Computed values

- orthorhombic SiTe$_{4}$V$_{4}$ (Pbam, no. 55): HSE calculated E$_{g}$^dir 0.38 eV